Pb2Sn4S3Se3 (P-3m1), (10-10) surface, 7.2 Å film / HSE06 (remark: doubtful: it includes the strain energy of another functional's geometry) / γ_surf 0.20 J m-2
Ba2Ca2As2O (I4/mmm), neutral Ca vacancy, 35-atom cell / r²SCAN / mean outward relaxation of the nearest neighbours around the defect 0.174 Å / greatest distance moved by any host atom 0.241 Å
monoclinic Ti2MnTe6 (C2/m, monoclinic), two-dimensional crystal, 2-layer slab / TM / work function 4.83 eV
orthorhombic CrRu3(100) slab (Imm2, orthorhombic), 8.0-Å-thick slab / HISS (remark: doubtful: it includes the strain energy of another functional's geometry) / γ_surf 3.03 J m-2
orthorhombic SrO4Cl2 (Ccce, orthorhombic) / PBEsol+D3 (remark: doubtful) / orientationally averaged effective hole mass (harmonic average) 2.469 mₑ
rhombohedral YI3 (R-3, rhombohedral), two-dimensional crystal, thickness 1 layer / SCAN+rVV10 / VBM depth below vacuum 6.83 eV
rhombohedral Y3BiO6 (R-3, rhombohedral) / HSE06 / calculated maximum gap around the Fermi energy 3.840 eV / calculated energy gap between occupied and unoccupied states 3.840 eV
Pd3AgCu2 (P-3m1), (10-10) surface, 7.1 Å film / LDA / work function 5.09 eV
tetragonal Ba2TaS2Se2(100) slab (I4/mmm, tetragonal), 11.9-Å-thick slab / r²SCAN / mean nearest-neighbor separation 2.696 Å / vertical distance between the film's topmost and bottommost nuclei 9.897 Å / shortest interatomic distance 2.249 Å
GdSF (P4/nmm), neutral Li interstitial, 24-atom cell / DD-r²SCANH (remark: doubtful) / largest local spin magnetic moment μ_spin 6.805 μ_B
Rh4NiZnIn2 (P4/mmm), Sn substituting for In (site 2 of 2), 25% Sn / r²SCAN / DOS near EF (about ±0.4 eV) 0.520 states/eV per atom / near-EF spin polarization -53.31 % / net magnetic moment of the simulation cell (spin only) 3.997 μ_B / largest local spin magnetic moment μ_spin 1.101 μ_B
hexagonal Zr4SnC2Sb (P-6m2, hexagonal), neutral vacancy on the Zr sublattice (site 2 of 2), 32-atom cell, chemical potentials of the pure elements / r²SCAN (remark: doubtful) / ΔEf 4.45 eV
orthorhombic TaMoCo5Al (Amm2, orthorhombic), neutral Co-on-Mo antisite, supercell size: 32 atoms / r²SCAN (remark: doubtful) / largest local spin magnetic moment μ_spin 2.027 μ_B
rhombohedral YPdAu4 (R3m, rhombohedral) / r²SCAN / lattice constant a 5.436 Å / lattice parameter c 13.33 Å
monoclinic La8Al2Ge(100) slab (C2/m, monoclinic), 8.8-Å-thick slab / LDA / DOS near EF (about ±0.2 eV) 1.348 states/eV per atom
rhombohedral BaBiO3 (R3, rhombohedral), neutral vacancy on the Bi sublattice (site 1 of 2), supercell size: 30 atoms / TASK (remark: doubtful: the moment doesn't fit the electron count, so bands are partly filled on this k-mesh) / net magnetic moment of the simulation cell (spin only) 1.873 μ_B / largest local spin magnetic moment μ_spin 0.629 μ_B